a 3-atom Sb cluster on 4H-SiC(0001), with one H on each top Si atom, lowest heaped or upright form
functional: r2SCAN+rVV10
shortest Sb-Sb bond length in the cluster: 2.70 Å
shortest distance to a surface H atom: 3.16 Å
Σq_Bader over the cluster atoms: 0.03 e
net Hirshfeld spin moment of the cluster: 0.9 Bohr magnetons
E_adh (vs. isolated cluster at its as-adsorbed geometry, positive if bound): 0.33 eV

5-atom Sb cluster on Si(100)-(2×1):H with one H on each dimer atom, lowest heaped or upright form
functional: r2SCAN+rVV10
shortest Sb-Sb bond length in the cluster: 2.80 Å
shortest distance to a surface H atom: 2.90 Å
Σq_Bader over the cluster atoms: 0.08 e
net Hirshfeld spin moment of the cluster: 1.0 Bohr magnetons
E_adh (vs. isolated cluster at its as-adsorbed geometry, positive if bound): 0.60 eV